{"formula": "TmCr2B2", "sg": "Cmcm", "xc": "DFT (PBE)", "unit cell dimension a [Å]": 3.065, "unit-cell parameter b [Å]": 12.35, "cell length c [Å]": 12.84}
{"formula": "ZrHf3O8", "sg": "Amm2", "case": "+0.8% biaxial strain in the (100) plane", "xc": "DFT (r2SCAN)", "E_strain [meV per atom]": 1.079, "average of the two in-plane principal stresses (tension taken as positive) [GPa]": 2.299}
{"formula": "Cr2Rb3F9", "sg": "P6_3/mmc", "xc": "DFT (r2SCAN)", "net magnetic moment μ [μB per atom]": 0.00}
{"formula": "PbBa2GeO6", "sg": "P4/mmm", "xc": "MACE-MPA-0 (machine-learned potential)", "elastic stiffness coefficient c44 [GPa]": 67.66, "νH": 0.255, "longitudinal acoustic velocity (polycrystalline average) [km/s]": 5.325, "transverse elastic wave velocity in the polycrystal [km/s]": 3.056, "Debye temperature from elastic constants [K]": 414.6}
{"formula": "aluminum niobate", "sg": "Cmmm", "xc": "DFT (r2SCAN)", "calculated minimum vertical band gap [eV]": 1.629}
{"formula": "ZrHf4C5", "sg": "I4/mmm", "case": "+1.5% biaxial strain in the (001) plane", "xc": "LDA (VWN)", "average DOS within approximately ±0.2 eV of the Fermi level [states/eV per atom]": 0.141}
{"formula": "MnSnO3", "sg": "R3c", "case": "at 2.5 GPa", "xc": "DFT (PBEsol)", "unit cell dimension a [Å]": 5.363, "cell length c [Å]": 13.98, "ρ [g/cm3]": 6.339, "average distance from each atom to its closest neighbor [Å]": 2.053, "⟨d⟩ from the Sn site to its 6 NNs [Å]": 2.086}
{"formula": "CdIn2GeO6", "sg": "P-6m2", "xc": "DFT (r2SCAN)", "ΔEf [eV per atom]": -1.49}
{"formula": "Na2Rb3Br5", "sg": "I4/mmm", "xc": "RPBE", "hole effective mass mh* harmonically averaged over directions [mₑ]": 2.056}
{"formula": "La3GdO6", "sg": "P3m1", "xc": "DFT (LDA)", "ΔEf [eV per atom]": -3.80}
{"formula": "TiSTe", "case": "two-dimensional (2D) nanosheet, +0.75% uniaxial strain in its plane, at right angles to a shortest lattice vector", "xc": "revPBE", "electron work function [eV]": 4.99}
{"formula": "MoWS2Se2", "sg": "Pm", "xc": "GFN1-xTB (tight binding)", "electron effective mass m* [mₑ]": 0.97}